Computed values

r²SCAN+rVV10 gives K₂Tl₈Se₅ (space group #1) a bulk modulus of 20 GPa.